Calculated properties

[HSE06] Gd₂Ti₂O₇ pyrochlore: theoretical energy gap = 4.4 eV [measured: band gap = 3.5 eV (cubic pyrochlore)]
[r2SCAN] MnRu₃Ga₄ (space group Im3̄m, cubic): D_calc = 9.73 g cm⁻³, cohesive energy per atom = 4.53 eV atom⁻¹, DOS at E_F = 0.295 per eV per atom
[HSE06] orthorhombic Al₂Mo₃O₁₂, neutral O vacancy defect, O-rich chemical potentials: formation energy E_f = 4.8 eV
[r2SCAN] Hf(CN₂)₂ (space group P2₁/c, monoclinic), He interstitial (remark: in a cell of 42 atoms): binding energy (BE) of one additional He atom = 0.00 eV, V(host + one He atom) − V(host) = 1.6 Å³
[HSE06, as a correction to r2SCAN+rVV10] GaGeO₂(AsO₄) (space group C2, monoclinic), (100) surface (remark: a learned potential puts a cut that couldn't be used 0.86 J/m² lower): IP_HSE06 = 9.21 eV, EA (HSE06, most stable surface) = 4.24 eV
[r2SCAN] Mn2TiN3 (space group P-3m1): bulk elastic modulus = 193 GPa
[HSE06] Li₄MgGe₂TeSe₆ (space group Cc, monoclinic): theoretical energy gap = 2.8 eV
[the study of a defect in HSE06 (with r2SCAN's lattice and size correction)] ScGaS₃ (space group Pnma, orthorhombic), Sn dopant on a Sc site: ionisation energy of the Sn donor (E_CBM − E_D) from HSE06 = 1.10 eV, acceptor transition level of the defect above the valence band maximum (HSE06) = 2.12 eV, min(E_T − E_V, E_C − E_T) for the deepest defect level in HSE06 = 1.10 eV